Computed values

Formula  Space group  Case  Method  Longest distance from Cr to its first shell of neighbours [Å]  Change in volume [%]
CoCrNb  Imma  6 GPa  DFT (r2SCAN)  2.385  -2.289